Computed values

1. wurtzite AlN, Ga_Al–Mg_Al center, charge 0, spin 1/2, about Cs symmetry, nucleus: N with 3 Al at 1.84 to 1.88 Å and 1 Mg at 1.99 Å, 3.31 Å from the atom with the most spin, mean of 2 alike: PBEsol on HSE06 geometries isotropic ¹⁴N hfcc 0.97 MHz, nitrogen-14 anisotropic hyperfine parameter (A∥ − a)/2 2.59 MHz, spin density integrated over the atom's Voronoi cell 0.052 electrons
2. wurtzite GaN [P63mc], Ge on Ga's site next to Li on Ga's site, charge +1, spin 1, about C1 symmetry, nucleus: N with 3 Ga at 1.95 to 1.96 Å and 1 Li at 2.22 Å, 3.54 Å from the atom with the most spin: PBEsol on HSE06 geometries isotropic ¹⁴N hfcc 6.44 MHz, nitrogen-14 anisotropic hyperfine parameter (A∥ − a)/2 10.2 MHz, e²Qq/h (¹⁴N) 1.47 MHz, spin density integrated over the atom's Voronoi cell 0.466 electrons
3. h-BN [P63/mmc], Mg on B's site next to Mg on B's site, at the measured lattice, charge -1, spin 1/2, about C1 symmetry, nucleus: N with 2 B at 1.40 to 1.41 Å and 1 Mg at 1.97 Å, 2.66 Å from the atom with the most spin: DD-PBE0 on HSE06 geometries (remark: this charge is never the stable one) isotropic ¹⁴N hfcc 16.9 MHz, nitrogen-14 anisotropic hyperfine parameter (A∥ − a)/2 3.92 MHz, e²Qq/h (¹⁴N) -2.38 MHz, spin density integrated over the atom's Voronoi cell 0.069 electrons
4. β-Si3N4, B_Si–Mg_Si center, charge -2, spin 1/2, about Cs symmetry, nucleus: N with 3 Si at 1.72 to 1.76 Å, 2.87 Å from the atom with the most spin, mean of 2 alike: DD-PBE0 on HSE06 geometries isotropic ¹⁴N hfcc 3.54 MHz, nitrogen-14 anisotropic hyperfine parameter (A∥ − a)/2 2.84 MHz, e²Qq/h (¹⁴N) -1.88 MHz, spin density integrated over the atom's Voronoi cell 0.047 electrons
5. rutile GeO2, N_O–N_O center, charge -1, spin 1/2, about C1 symmetry, nucleus: N with 3 Ge at 1.82 to 1.83 Å, part of the defect, 2.7 Å from the atom with the most spin: r2SCAN on HSE06 geometries (remark: in a test radical the isotropic part was over 25% off the all-electron value) isotropic ¹⁴N hfcc 11.9 MHz, nitrogen-14 anisotropic hyperfine parameter (A∥ − a)/2 6.69 MHz